Simulation summary

1. Be1 O6 P2 (No. 15): HSE06 theoretical band gap 7.87 eV
2. LaClF2 (Cmcm): r2SCAN volume 18.8 A^3/atom